{"formula": "AgTl2CsCl4", "sg": "Cmcm", "xc": "r2SCAN+rVV10", "electron effective mass along the c axis [m0]": 0.47, "a-axis electron effective mass [m0]": 0.72, "electron mass parallel to the b-axis [m0]": 7.1}
{"formula": "Fe2OF3", "sg": "Amm2", "xc": "r2SCAN+U", "a-axis electron effective mass [m0]": 17, "electron mass parallel to the b-axis [m0]": 30, "electron effective mass along the c axis [m0]": 32}
{"formula": "Sb2AsS2", "sg": "C2/m", "xc": "r2SCAN+rVV10", "electron mass 6° off the a-axis [m0]": 0.084, "electron mass parallel to the b-axis [m0]": 0.87, "electron effective mass along a direction 6° from the reciprocal axis c* [m0]": 1.1}
{"formula": "GdSr3Sb3", "sg": "Cc", "xc": "r2SCAN+rVV10", "electron mass parallel to the b-axis [m0]": 1.0, "m_n* at 17° to the bc-plane normal [m0]": 1.2, "electron effective mass in a direction tilted 17 degrees from the c axis [m0]": 2.5}